DFT results

With transition-state theory on HSE06-D3(BJ)//r²SCAN+rVV10, we obtain for the reaction La-O-H* + AlMe3 → La-O-AlMe2* + CH4 (next cycle's ligand exchange; following O-H* + LaCp3 → O-La(C5H5)2* + CpH and then O-La(C5H5)2* + H2O → O-La(C5H5)(OH)* + CpH and then O-La(C5H5)(OH)* + H2O → O-La(OH)2* + CpH; the grafted La is bonded to two O and two OH of the surface) on α-cristobalite SiO₂(101) with a single-silanol surface concentration of 4.9 × 10¹⁴ cm⁻² (calculated in a cell of 1.63 square nanometers) (remark: r2SCAN+rVV10 missed its lab check on barriers; the starting surface has a lower form) a log10 of the rate constant (s⁻¹) for reaction from the adsorbed state at 100 °C of -0.5, a log10 of the rate constant (s⁻¹) for reaction from the adsorbed state at 200 °C of 2.5, a log10 of the rate constant (s⁻¹) for reaction from the adsorbed state at 300 °C of 4.5 and a log10 of the rate constant (s⁻¹) for reaction from the adsorbed state at 400 °C of 5.9. With transition-state theory on r²SCAN+rVV10, we obtain for the reaction Fe(CO)5 → Fe(CO)4* + CO (neutral ligand's displacement) on hydroxyl-terminated α-Al₂O₃(0001), 15.3 bridging OH per nm² (cell cross-section 1.37 nm² parallel to the surface) (remark: not checked against measurements) a log10 of the rate constant in s⁻¹ from the adsorbed state at 300 °C of -2.2 and a log10 of the rate constant in s⁻¹ from the adsorbed state at 400 °C of 0.1. With transition-state theory on HSE06-D3(BJ)//r²SCAN+rVV10, we obtain for the reaction NH2* + H2O2 → OOH* + NH3 (surface group's replacement) on amorphous Si3N4 with 4.3 NH2 and 4.3 NH per nm² (calculated in a cell of 1.16 square nanometers) (remark: not checked against measurements; its edge-sharing tetrahedra may be unusually reactive; one patch of a glass that a learned potential made) a log10 of the rate constant (s⁻¹) for reaction from the adsorbed state at 400 °C of 2.4. Calculations on the reaction AsH2* + H* → AsH* + H2(g) (elimination from an adsorbed fragment; the group's H leaves with the other site's H) at two bonded surface atoms (Ge-AsH2 and Ge-H) on (110)-oriented Si with an otherwise H-saturated surface (calculated in a cell of 1.25 square nanometers) with transition-state theory on HSE06-D3(BJ)//r²SCAN+rVV10 (remark: not checked against measurements) yield a log10 of the barrier-crossing rate constant (k in s⁻¹) at 400 °C of 0.4, a log10 of the barrier-crossing rate constant (k in s⁻¹) at 600 °C of 3.5, a log10 of the barrier-crossing rate constant (k in s⁻¹) at 800 °C of 5.5 and a log10 of the barrier-crossing rate constant (k in s⁻¹) at 1000 °C of 6.9. With transition-state theory on HSE06-D3(BJ)//r²SCAN+rVV10, we obtain for the reaction SiHCl2* → SiCl2* + H* (decomposition of an adsorbed fragment; the group's H moves to a surface Si atom that is three or more bonds from its site, and its Si atom bonds to a surface Si atom that is two bonds from its site) at the two atoms of one dimer (Si-SiHCl2 and Si-H) on Si(001)-(2×1) with no spectator adsorbates around the reaction site (cell cross-section 2.36 nm² parallel to the surface) (remark: r2SCAN+rVV10 missed its lab check on barriers; a lower path may exist; the reference surface relaxed to a lower form) a log10(k/s⁻¹) at 400 °C of 1.5, a log10(k/s⁻¹) at 600 °C of 4.0, a log10(k/s⁻¹) at 800 °C of 5.6 and a log10(k/s⁻¹) at 1000 °C of 6.7.